Simulation summary

Q: What does rev-vdW-DF2 give for AlCl₃* + NiCl₂* → AlCl₄* + NiCl* on Ni₂Al₃(10-11) (Al termination) (remark: this method puts whole depositions too far uphill)?
A: The reaction energy at infinite separation of the adsorbed species is 0.53 eV.

Q: What does r2SCAN+rVV10 give for one Os atom adsorbed on Si(111) with each topmost Si atom capped by a single Cl (remark: may depend on the cell and k-mesh)?
A: The closest Si separation at the diffusion saddle point (lowest-barrier hop) is 2.23 Å, the height h at the TS of the most favorable hop, above the top atom of the clean surface is -1.27 Å and the adatom spin moment magnitude (Hirshfeld) at the lowest-barrier hopping saddle point is 0.63 μB.

Q: What does DFT-HSE06 give for Li on Nb's site in B-Nb2O5 (C2/c) (remark: this charge state isn't settled)?
A: The minimum Li–O interatomic distance in charge state +1 is 1.85 Å, the Li off-site displacement, q = +1 is 0.71 Å, the minimum Li–O interatomic distance in charge state -1 is 1.91 Å, the Li off-site displacement, q = -1 is 0.45 Å, the minimum Li–O interatomic distance in charge state -4 is 1.92 Å and the Li off-site displacement, q = -4 is 0.05 Å.

Q: What does DFT-HSE06 give for a nitrogen substitutional on phosphorus adjacent to an oxygen substitutional on phosphorus (N_P–O_P) in zinc-blende indium monophosphide (No. 216) (charge 0, spin 1/2, about Cs symmetry, nucleus: In with 4 P at 2.56 Å, 4.25 Å from the atom with the most spin, mean of 2 alike)?
A: The atomic spin population (Voronoi partitioning) is 0.015 electrons, the PAW-sphere s spin population of the atom is 0.004 electrons, the p-orbital spin population in the atom's PAW sphere is 0.007 electrons and the d-orbital spin population in the atom's PAW sphere is 0.003 electrons.

Q: What does r2SCAN ΔSCF on r2SCAN+rVV10 geometries give for a B atom (in B2H6; bonded to 3 H, and to O of the surface) of reacted B2H6 (rearranged) on fluorinated m-HfO₂(001) with 7.6 bridging F/nm² (coverage 0.95 × 10¹⁴ cm⁻²) (remark: its lab check passed, but had no case like this; one of several forms of this termination; the surface is metastable, as it has a lower form; other products may be lower)?
A: The B 1s binding energy (referenced to the vacuum level of the adsorbate-free surface, calibrated to one measured line) is 195.34 eV.

Q: What does r2SCAN+rVV10 give for ferroelectric orthorhombic (Pca2_1) ZrO₂ with 1.56% uncompensated oxygen vacancies (per O site) ((001) film at +2% biaxial strain, Zr32O63 cell, lowest unconstrained path found for polarization reversal in 32 formula units) (remark: not checked against measurements; the path passes a structure below both polar states; a path that begins at a vacancy wasn't tried)?
A: The ferroelectric switching energy barrier is 20.9 meV per formula unit.

Q: What does r2SCAN-D4/SMD//B3LYP-D4 give for neutral Ti–O bond hydrolysis in TiF₃–OTi(OH)₃ (TiO₂ cluster model) in water (neat H₂O, hydrolytic route, 3 added explicit H₂O) (remark: this method missed its lab check; the change with temperature is unreliable; the metal has fewer neighbors than in many solids, so may react far more easily than its film; the metal may hold too few waters; ωB97M-V's barriers on metals are below measured ones; forms with a further bridge, which can be much lower, were left out)?
A: The common logarithm of the transition-state theory (TST) rate per bond per second in pure water at 80 °C is 5.7 and the common logarithm of the transition-state theory (TST) rate per bond per second in pure water at 160 °C is 7.0.

Q: What does DFT-r2SCAN give for V_O near the nitrided SiO₂/polar-face 4H-SiC interface (0.4 Å into the amorphous SiO2 from interface 1, the Si face, (0001), of 4H-SiC against nitrided SiO2, total charge 0, reaction: Si-Si + HF → Si-F + H-Si) (remark: one path at one site in one model; may include a change elsewhere in the stack; not checked against measurements)?
A: The relative energy of the initial state (zero: separated neutral site and HF gas molecule) is -0.27 eV, the apparent reaction barrier measured from the isolated neutral site and gaseous HF is 0.72 eV and the final-state energy on the reaction path, measured from the unreacted neutral site and isolated HF is -1.73 eV.